Simulation summary

[r2SCAN+rVV10] TiN(111) with θ(O) = 1 at the next N sites and θ(H) = 1/3 on top of the O, reaction O-H* + MoO2Cl2 → O-MoO2Cl* + HCl, in-plane cell area 0.93 nm² (remark: not checked against measurements): reaction energy from the separated reactants to the adsorbed products = -0.80 eV, E(separated products) − E(separated reactants) = -0.31 eV, reaction energy for desorption of the gaseous product = 0.49 eV
[r2SCAN+rVV10] bare WC(0001), ending in W, etch step HBr(g) → Br (on 3 W) + H (on 3 W) (HBr breaking its H-Br bond), 0.88 nm² slab cell (remark: not checked against measurements): energy of reaction, separated reactants to product = -3.70 eV
[RPBE//rev-vdW-DF2] CHCHCHCHC* dissociation into CHCHCHC* and CH* on the Al/Ir-terminated IrAl(110) surface (remark: not checked against measurements): ΔE_rxn (species adsorbed separately) = 0.11 eV
[optB88-vdW//r2SCAN+rVV10] a-HfO₂ (6.7 OH/nm²), reaction Hf(NEtMe)4 → HfC12H32N4(H)* (in which the surface's O-H bond parts, with what it took from the surface in brackets; Hf(NEtMe)4 = tetrakis(ethylmethylamido)hafnium) at a full inhibitor layer of acetylacetone (enol) (bound by Hacac + OH* → C5H7O2* + H2O; 3.3 per nm²), in-plane cell area 1.19 nm² (remark: not checked against measurements; a product has no bond to the surface, and might desorb; one patch of a glass that a learned potential made): reaction energy from the separated reactants to the adsorbed products = 0.19 eV